First-principles data

* one Nb atom on free-standing monolayer 1H-MoS2 with a vacancy of one Mo and all its six S neighbours, at the transition state for passing through: r²SCAN+rVV10 normal distance to the central plane of the 2D layer 0.01 Å, Bader charge on the Nb atom 1.01 e, site-projected moment of Nb (Hirshfeld scheme) 0.13 μ_B, net spin magnetization 1 μ_B, shortest Nb–S interatomic distance 2.31 Å, shortest Nb–Mo interatomic distance 2.73 Å
* one potassium atom on an unsupported, defect-free monolayer of 1T-HfS2, at the highest point of the minimum-energy path through the sheet: r²SCAN+rVV10 normal distance to the central plane of the 2D layer 0.51 Å, Bader charge on the K atom 0.73 e, shortest K–Hf interatomic distance 2.69 Å, shortest K–S interatomic distance 2.71 Å, E_def of the sheet 4.82 eV
* Zr adatom on free-standing N-doped monovacancy graphene, with the 3 atoms around the C vacancy replaced by N, in its adsorbed configuration: r²SCAN+rVV10 (remark: this method missed its lab check) normal distance to the central plane of the 2D layer 1.28 Å
* single Fe atom on free-standing ML 1H-TaS2 with one empty S column, in its adsorbed configuration: rev-vdW-DF2 (remark: the same calculation in r2SCAN+rVV10 missed its lab check) normal distance to the central plane of the 2D layer 1.13 Å
* one Sn atom on suspended single-layer 1T-PtSe2 with a closest-spaced pair of V_Se, one per face, at the highest point of the minimum-energy path through the sheet: r²SCAN+rVV10 normal distance to the central plane of the 2D layer 1.23 Å, Bader charge on the Sn atom 0.86 e, site-projected moment of Sn (Hirshfeld scheme) 0.08 μ_B, net spin magnetization 0 μ_B, shortest Sn–Pt interatomic distance 2.58 Å, shortest Sn–Se interatomic distance 2.75 Å
* single Ir adatom on suspended graphene containing a triple vacancy, in its adsorbed configuration: r²SCAN+rVV10 (remark: this method missed its lab check) normal distance to the central plane of the 2D layer 0.00 Å
* one Rh atom on free-standing monolayer 1H-MoS2 with two neighbouring empty S columns, where it lands: r²SCAN+rVV10 (remark: this method missed its lab check) normal distance to the central plane of the 2D layer 1.88 Å
* single Hf atom on freestanding 1H-MoS2 monolayer with two adjacent S column vacancies (four S atoms missing), in its adsorbed configuration: r²SCAN+rVV10 (remark: this method missed its lab check) normal distance to the central plane of the 2D layer 1.84 Å